Simulation summary

r2SCAN gives Al on the Zn site in ordered Cd0.75Zn0.25Se [P-43m, No. 215] (1-in-4 replacement) a substitution energy of 0.50 eV.

LDA gives K on the Ba site in Al3MnBa [Pm-3m, No. 221] (1-in-8 replacement) (remark: doubtful: it includes the strain energy of another functional's geometry) a substitution energy of 1.45 eV.

MACE-MPA-0 (machine-learned potential) predicts that Ge on the Mn site in Mn2CuS4 [I41/amd, No. 141] (1-in-8 replacement) has a substitution energy of 1.06 eV.

HSE06 gives Sn on the Ga site (site 1 of 3) in Ga3In3P5As [Pm, No. 6] (1-in-6 replacement) (remark: doubtful: it includes the strain energy of another functional's geometry) a substitution energy of 1.67 eV.